Computed values

Within r2SCAN0, MgO (Pm-3m) is found to have a computed band gap of 5.8 eV. Experiment gives MgO (Fm-3m) a band gap of 7.8 eV (direct).
Within HSE06, Ba3PtZrS6 (Cc, #9) is found to have a computed band gap of 2.6 eV.
LuIn(BO3)2 (R-3) was studied in r2SCAN, where its r2SCAN-calculated ε_inf equals 3.34.
Th16Au15In16 (I-43m, #217) was studied in r2SCAN, where its bulk elastic modulus equals 93 GPa.
Pt2SbTe3 (P-3m1, #164) was studied in r2SCAN, where its bulk elastic modulus equals 55 GPa.
Within r2SCAN, V2S3 (P21/m, #11) is found to have a bulk elastic modulus of 74 GPa.
Within r2SCAN+rVV10, the v_N[0] defect in In2AlN3 (Cmc21, #36) (N-rich) is found to have an E_form of 2.1 eV.
Within HSE06, Ca2ZnHfO5 (Pnma, #62) is found to have a computed minimum vertical gap between the valence and conduction bands of 5.10 eV.
CuHg2GaS4 (I-42m, #121) was studied in r2SCAN, where its enthalpy of formation equals -0.4 eV per atom.
SrCo3Rh3As4 (P-6m2, #187) was studied in r2SCAN, where its enthalpy of formation equals -0.5 eV per atom.
CaPt3O4 (Pm-3n) was studied in r2SCAN, where its magnetic moment per atom equals 0.0 Bohr magnetons per atom.
Within r2SCAN, Li7SrCo10Al12 (P4/nmm, #129) is found to have a volume of 15 Å³ per atom.